Task: estimate the ωB97M-V/C-PCM//B3LYP-D4 result for H3O⁺-assisted hydrolysis of Hf(OH)3–OHf(OH)3 (a cluster mimicking HfO2) at the Hf–O bond in water (1 further explicit water, etchant at 1 mol/L, hydrolysis) (remark: this method missed its lab check; the change with temperature is unreliable; the metal has fewer neighbors than in many solids, so may react far more easily than its film; the metal may hold too few waters; with so few waters the separated reactants lie too high, so the etchant seems too reactive; ωB97M-V's barriers on metals are below measured ones; forms with a further bridge, which can be much lower, were left out).
Answer: lg(k/s⁻¹) per bond from Eyring theory at 80 °C and c(etchant) = 1 mol/L 0.7 and lg(k/s⁻¹) per bond from Eyring theory at 160 °C and c(etchant) = 1 mol/L 2.8

Task: estimate the transition-state theory on rev-vdW-DF2//r2SCAN+rVV10 result for the reaction O-H* + HfCl4 → O-HfCl3* + HCl at a full inhibitor layer of 3-hexyne (bound by hexyne + H* → C6H11*; 2.5 per nm²) on amorphous HfO2 with 6.7 OH per nm² (1.19 nm² cell, gas at 10 Pa) (remark: not checked against measurements; includes a rearrangement of the surface; one patch of a glass that a learned potential made; with estimated vibrations).
Answer: log10(net TOF / s⁻¹) at 150 °C, without competing reactions 0.2, log10(net TOF / s⁻¹) at 250 °C, without competing reactions 0.1 and log10(net TOF / s⁻¹) at 350 °C, without competing reactions 0.1

Task: estimate the rev-vdW-DF2 result for a single Mo adatom on W(110), with half a layer of O in threefold hollows (2×1) (remark: the same calculation in r2SCAN+rVV10 missed its lab check on barriers; the adatom is metastable, as it's lower once it enters or rearranges the surface; it may sink or react before it hops).
Answer: adatom migration barrier for hopping in the most favorable direction 1.049 eV and hopping barrier in the direction with the second-lowest diffusion barrier 1.578 eV

Task: estimate the PBEsol on HSE06 geometries result for an oxygen interstitial paired with an oxygen interstitial in 4H-silicon carbide [No. 186] (4H polytype, charge +1, spin 1/2, about Cs symmetry, nucleus: C with 1 O at 1.39 Å and 2 Si at 1.81 Å, with the most spin) (remark: this charge is never the stable one).
Answer: isotropic ¹³C hyperfine coupling constant 76.7 MHz, ¹³C anisotropic hyperfine parameter b (A∥ = a + 2b) 66.4 MHz and spin density integrated over the atom's Voronoi cell 0.634 electrons

Q: What does transition-state theory on optB88-vdW//r2SCAN+rVV10 give for (1-ethyl-1,4-cyclohexadiene)(ethylbenzene)ruthenium adsorbed on a full inhibitor layer of butanethiol (bound by BuSH → C4H9S* + ½ H2; 5.6 per nm²), less one molecule per cell, on bare TiN(100) (1.78 nm² cell, gas at 10 Pa) (remark: not checked against measurements; the reference layer relaxed to a lower form; with estimated vibrations)?
A: The log₁₀ of the equilibrium fractional surface coverage of the undissociated molecule at 250 °C, reactions excluded is -7.5.

Task: estimate the rev-vdW-DF2 result for the reaction MoHCp(CO)3* → MoCp(CO)3* + H* on Mo(110) (remark: this method missed its lab check; it probably has a faster way to split).
Answer: energy barrier for the surface reaction from the adsorbed initial state 0.01 eV and transition-state energy relative to the gas-phase reactant -5.47 eV

Q: What does HSE06 give for As on Al's site in GaAl7N8 [Cm] (an ordered alloy, on the 2a site with 4 N neighbours at a mean 1.90 Å)?
A: The shortest As–N bond length, q = +2 is 1.81 Å, the displacement of As from the lattice site in charge state +2 is 0.00 Å, the shortest As–N bond length, q = 0 is 1.91 Å, the displacement of As from the lattice site in charge state 0 is 0.03 Å, the shortest As–N bond length, q = -2 is 1.99 Å and the displacement of As from the lattice site in charge state -2 is 0.52 Å.

Q: What does r2SCAN + Boltzmann transport with a constant relaxation time give for B2 AlSc (geometry optimized at the r²SCAN level) (remark: this method missed its lab check on Hall coefficients for a constant mean free path)?
A: The initial slope dρ_H/dB of the ordinary Hall resistivity at 295 K (negative if electron-like) is -1.96 ×10⁻¹⁰ m³/C.

Q: What does r2SCAN + Boltzmann transport with a constant mean free path give for Ga5Pd13 [No. 12] (r2SCAN-relaxed structure, b < c < a) (remark: not checked against measurements)?
A: The three-axis average of the transverse orbital MR at a field-mean free path product of 100 T nm is 4.0 %, the three-axis average of the transverse orbital MR at a field-mean free path product of 1000 T nm is 81 %, the relative resistivity change from orbital motion in a longitudinal magnetic field, averaged over three axes at Bℓ = 100 T nm is 2.1 % and the relative resistivity change from orbital motion in a longitudinal magnetic field, averaged over three axes at Bℓ = 1000 T nm is 32 %.

Q: What does r2SCAN give for Sb on Ga's site in wurtzite GaN [P63mc] (charge +2) (remark: such values missed their lab check)?
A: The initial-state N 1s core-level binding-energy shift relative to the perfect crystal, averaged over 4 atoms 2.0 Å from the defect center is 1.77 eV and the initial-state N 1s core-level shift ΔEB with respect to the perfect crystal for the atom at 3.2 Å from the defect centre is 0.91 eV.

Q: What does PBEsol give for tetragonal (P42/nmc) ZrO2 with Gd on 3.12% of the cation sites and F on 1.56% of the anion sites (stress-free, one quasi-random Zr31GdO63F cell) (remark: not checked against measurements)?
A: The mean electronic dielectric constant is 5.52.

Q: What does r2SCAN give for Cu self-diffusion along the Σ9 (111)/(-1-15)[1-10] asymmetric tilt grain boundary in fcc Cu (remark: this method missed its lab check; may depend on the cell's width)?
A: The Em^SIA along [11-2] for Cu is 1.38 eV.